| Formula | Symmetry | Method | Result |
|---|---|---|---|
| La4Pd12In | Im-3m | DFT-r2SCAN | mean net atomic charge of La from Bader analysis 1.57 e; mean net atomic charge of Pd from Bader analysis -0.55 e; mean net atomic charge of In from Bader analysis 0.34 e |
| orthorhombic Co₆Ga₆Hf | #71 | DFT-r2SCAN | mean net atomic charge of Hf from Bader analysis 1.63 e; mean net atomic charge of Co from Bader analysis -0.22 e; mean net atomic charge of Ga from Bader analysis -0.05 e |
| monoclinic Cs₃LiTe₆U₂ | #12 | r2SCAN+rVV10 | mean net atomic charge of Cs from Bader analysis 0.75 e; mean net atomic charge of Li from Bader analysis 0.91 e; mean net atomic charge of U from Bader analysis 1.78 e; mean net atomic charge of Te from Bader analysis -1.12 e |
| tetragonal GeTa₂ | #140 | DFT-r2SCAN | mean net atomic charge of Ta from Bader analysis 0.67 e; mean net atomic charge of Ge from Bader analysis -1.34 e |